Computed values

[DFT (PBEsol)] EuNiSn3 (space group No. 107): magnetization M = 1.38 μB per atom
[DFT (PBEsol)] Co3Cu3Sb2 (space group No. 38) (remark: doubtful): magnetization M = 0.29 μB per atom
[TM] anti-ThCr2Si2-type BiGd2O2: magnetization M = 2.79 μB per atom
[DFT (PBEsol)] Fe5Hf (space group No. 216), +2% equibiaxial strain in (001), other strain components zero: magnetization M = 1.75 μB per atom
[HSE12s] UBi2 (space group Pnma): magnetization M = 0.69 μB per atom
[r2SCAN meta-GGA] Ru3Ag2NiAl2 (space group P4/mmm): magnetization M = 0.56 μB per atom
[DFT (PBEsol)] iron carbide (space group No. 167), up-up-down magnetic order: magnetization M = 0.35 μB per atom [measured: Fe3C (cementite, Pnma): saturation moment per atom = 1.2 μB (291 K, average per Fe atom at 18 C)]
[HSE06 hybrid DFT] YMnFeGe2 (space group I-4m2), +1.5% biaxial strain in the (001) plane: magnetization M = 1.19 μB per atom
[optPBE-vdW] O4TaTi (space group No. 36): magnetization M = 0.17 μB per atom
[HSE06 hybrid DFT] Mn3Pt (space group No. 223): magnetization M = 3.18 μB per atom
[HSE06 hybrid DFT] Y2V2O7 (space group Fd-3m), at 4.5 GPa: magnetization M = 0.18 μB per atom
[DFT-LDA] vanadium oxydifluoride (space group No. 44), ↑↑↓↓: magnetization M = 0.00 μB per atom